Computed values

appearance of F⁺ from gaseous GeH3F under electron impact (co-products: GeH3 + 2 e⁻) | PBE0-D3(BJ)//ωB97X-D3(BJ) (remark: not checked against measurements) | thermodynamic threshold (T = 0 K) 22.62 eV
SiCl2⁻ formation through loss of neutral SH in DEA to gaseous SiCl2(SH) | PBE0-D3(BJ)//ωB97X-D3(BJ) (remark: not checked against measurements) | thermodynamic threshold (T = 0 K) 0.89 eV
gas-phase ion-pair formation e⁻ + Rh(OMe)3 → Rh(OMe)2⁻ (rearranged) + OCH3⁺ (rearranged) + e⁻ | B2GP-PLYP-D3(BJ)//ωB97X-D3(BJ) (remark: not checked against measurements) | thermodynamic threshold (T = 0 K) 7.86 eV
gas-phase dissociative ionization e⁻ + BCl(OiPr) → BCl + OiPr⁺ (rearranged) + 2 e⁻ | PBE0-D3(BJ)//ωB97X-D3(BJ) (remark: not checked against measurements) | thermodynamic threshold (T = 0 K) 10.03 eV